Within HSE06 ΔSCF on r2SCAN+rVV10 geometries, a C atom (in C4H14HfN3; bonded to 3 H and N; one of 4 alike) of the adsorbed product of the step N-Hf(NMe2)3* + NH3 → N-Hf(NH2)(NMe2)2* + HNMe2 (earlier: Hf(NMe2)4 binds at N-H and loses NMe2 as HNMe2) on (0001) surface of β-Si3N4 with NH2 and NH coverages of 6.0 and 6.0 nm⁻² (surface coverage 0.67 nm⁻²) (remark: its lab check passed, but had no case like this; the product may have lower forms) is found to have a C 1s core ionization energy (relative to the vacuum level of the surface with no adsorbate, calibrated using one experimental peak) of 289.19 eV.

A C atom (in C4H9AlO; bonded to O and 2 C) of the adsorbed product of the step O-AlMe(OiPr)* + H → O-AlMe(OCMe2)* + H2 (earlier: AlMe2(OiPr) monomer binds at O-H and loses Me as CH4) on α-cristobalite SiO2(101) with 4.9 single silanols per nm² (coverage 0.61 per nm²) was studied in PBEsol ΔSCF on r2SCAN+rVV10 geometries (remark: its lab check passed, but had no case like this; the product may have lower forms; about the mean of a spin-split line), where its C 1s core ionization energy (relative to the vacuum level of the surface with no adsorbate, calibrated using one experimental peak) equals 291.33 eV.